According to PBEsol, a Ru cluster of 5 atoms on θ-TaN(0001) with the next N layer fully replaced by NH (most stable of the structures adsorbed flat) (remark: an idealized termination) has a shortest Ru-Ru distance within the cluster of 2.21 Å, a shortest distance to a surface N atom of 2.03 Å, a net Bader charge on the cluster of 1.23 e, a net Hirshfeld spin moment on the cluster of 3.3 μB and an adhesion energy against the free cluster frozen in this shape (positive if bound) of 4.62 eV.
According to PBEsol, Ru_4/β-Mo$_2$N(001) (bare surface) (lowest in energy among the heaped or upright isomers) has a shortest Ru-Ru distance within the cluster of 2.36 Å, a shortest distance to a surface N atom of 1.96 Å, a net Bader charge on the cluster of -0.91 e, a net Hirshfeld spin moment on the cluster of 0.0 μB and an adhesion energy against the free cluster frozen in this shape (positive if bound) of 12.45 eV.